Computed values

1. MnFe4Hg (Cmcm): DFT-r2SCAN elongation of the Wulff shape 1.02, equilibrium morphology flatness 2.95, relative area of the most exposed facet family in the Wulff construction 60 %, Wulff-averaged surface energy 0.95 J m-2, formation energy ΔE$_f$ for a 5 nm crystallite 0.197 eV/atom, ECS sphericity 0.74
2. tetragonal intermetallic CaMgBi (I4/mmm, tetragonal): r2SCAN+rVV10 elongation of the Wulff shape 1, equilibrium morphology flatness 1.34, relative area of the most exposed facet family in the Wulff construction 33 %, Wulff-averaged surface energy 0.68 J m-2, formation energy ΔE$_f$ for a 5 nm crystallite -0.568 eV/atom, ECS sphericity 0.90
3. AlTi3N4 (Pm-3m): DFT-r2SCAN elongation of the Wulff shape 1, equilibrium morphology flatness 1, Wulff-averaged surface energy 1.39 J m-2, formation energy ΔE$_f$ for a 5 nm crystallite -1.576 eV/atom
4. orthorhombic lanthanum gallate (Pnma, orthorhombic): DFT-r2SCAN elongation of the Wulff shape 1.03, equilibrium morphology flatness 1.07, relative area of the most exposed facet family in the Wulff construction 49 %, Wulff-averaged surface energy 1.30 J m-2, formation energy ΔE$_f$ for a 5 nm crystallite -2.844 eV/atom, ECS sphericity 0.95
5. rhombohedral Ca$_5$ClIIr$_2$ (R3m, rhombohedral): DFT-r2SCAN elongation of the Wulff shape 1, equilibrium morphology flatness 2.21, relative area of the most exposed facet family in the Wulff construction 41 %, Wulff-averaged surface energy 0.36 J m-2, formation energy ΔE$_f$ for a 5 nm crystallite -0.696 eV/atom, ECS sphericity 0.84
6. CdCu4Tm (#216): DFT-r2SCAN elongation of the Wulff shape 1, equilibrium morphology flatness 1, relative area of the most exposed facet family in the Wulff construction 46 %, Wulff-averaged surface energy 1.61 J m-2, formation energy ΔE$_f$ for a 5 nm crystallite -0.096 eV/atom, ECS sphericity 0.99
7. rock-salt vanadium carbide (Fm$\bar{3}$m, cubic): DFT-r2SCAN elongation of the Wulff shape 1, equilibrium morphology flatness 1, relative area of the most exposed facet family in the Wulff construction 100 %, Wulff-averaged surface energy 1.34 J m-2, formation energy ΔE$_f$ for a 5 nm crystallite -0.424 eV/atom, ECS sphericity 0.81; vs experiment: mean surface energy = 1.35 J/m²
8. cubic yttrium aluminum nitride Y$_3$AlN (Pm$\bar{3}$m, cubic): DFT-r2SCAN elongation of the Wulff shape 1, equilibrium morphology flatness 1, relative area of the most exposed facet family in the Wulff construction 58 %, Wulff-averaged surface energy 1.32 J m-2, formation energy ΔE$_f$ for a 5 nm crystallite -0.829 eV/atom, ECS sphericity 0.93